First-principles data

With DFT-PBEsol, we obtain for a freestanding sheet of HfSnS2Se2 (at the lattice parameters of TiSnS2Se2) a density of electronic states g(E) within roughly 0.2 eV on either side of the Fermi level of 0.167 states/eV per atom.